First-principles data

OsAl [Pm-3m, #221], dissolved Hf, element-rich limits at μ_i = μ_i(pure element) or where a vacancy formation energy reaches zero, other compounds neglected / r2SCAN meta-GGA (remark: this method missed its lab check; this route is in doubt) / equilibrium E_a for Os-vacancy-assisted diffusion from the ground-state site, Os-rich: 5.65 eV / equilibrium activation energy for diffusion by the Os vacancy mechanism, relative to its most stable site (Al-rich limit): 3.36 eV